DFT results

| formula | symmetry | system | method | remark | result | experiment |
|---|---|---|---|---|---|---|
| UNi4Pt | R3m | - | r2SCAN-L | doubtful: it includes the strain energy of another functional's geometry | energy relative to the composition-weighted average of UPt5 and UNi5 in their F-43m forms 3.428 meV atom⁻¹ | - |
| TaW5Mo6 | Immm | - | HSE06 | - | density of states within about 0.4 eV of the Fermi energy 0.366 states/eV per atom | - |
| Mg2PbMnO6 | R3 | Bi at the Pb position (Bi_Pb), 1/4 substitution | HISS | - | calculated widest gap in the density of states around E_F 1.119 eV; calculated electronic gap between occupied and empty levels 0.878 eV; net spin magnetic moment per cell 11 μ_B; largest single-site spin moment (m_max) 2.838 μ_B | - |
| BeO | P42/mnm | - | HSE06 | - | calculated bandgap energy 9.18 eV | BeO (P63mc): band gap = 10.6 eV |
| Hf3ZrBi2As2 | P3m1 | Pb substituting for As (next to 6 Hf), 1 in 8 | r2SCAN | - | density of states within about 0.4 eV of the Fermi energy 0.353 states/eV per atom | - |
| La4YGa5 | P4/mmm | (110) face, t_film = 10.3 Å | HSE06 | - | calculated bandgap energy 0.00 eV | - |
| Zr3IrN | Cmcm | neutral missing Ir atom (v_Ir), 30-site supercell | r2SCAN+SOC | - | density of states within about 0.4 eV of the Fermi energy 0.605 states/eV per atom | - |
| Al5As3Se3 | Pm | neutral missing Se atom (v_Se) (2-fold site), vs. pure elements, 33 atoms/cell | PBEsol | - | energy of formation 2.25 eV | - |
| ordered Ge0.5Sn1.5SiC | P1 | - | PBEsol | - | energy relative to the composition-weighted average of Ge3Sn3Si2 and C3Sn3Si2 in their Cm forms 20.79 meV atom⁻¹ | - |
| LiNi2Si | Fm-3m | (110) surface, 7.7 Å film | r2SCAN | - | average nearest-neighbor distance ⟨d_NN⟩ 2.324 Å; height difference between the highest and lowest nuclei in the film 7.153 Å; shortest interatomic contact 2.267 Å | - |
| Ta2WMoO11 | R3m | - | TPSS | doubtful: it includes the strain energy of another functional's geometry | E_form -2.35 eV atom⁻¹ | - |
| stannite-type Cu2ZnGeSe4 | - | Na at the Cu position (Na_Cu), 1/8 substitution | r2SCAN0 | doubtful | calculated widest gap in the density of states around E_F 1.904 eV | undoped Cu2ZnGeSe4 (phase not stated): band gap = 1.63 eV (direct) |
| SnZnO2 | Pm | (010) face, t_film = 5.1 Å | HSE03 | - | calculated lowest direct bandgap 2.293 eV | - |
| Ti3Pd2 | P4/mmm | (101) surface, 8.4 Å film | PBEsol | - | net magnetic moment μ 0.26 μB/atom | - |
| Sr2ZnGa4Al3 | P-4m2 | neutral missing Ga atom (v_Ga) (site 3 of 3), vs. pure elements, 30 atoms/cell | r2SCAN | - | energy of formation 1.85 eV | - |
| Cs2Cd2AsBi | P4mm | neutral Cs interstitial (Cs_i), 24-site supercell | HSEsol | - | density of states within about 0.4 eV of the Fermi energy 0.151 states/eV per atom | - |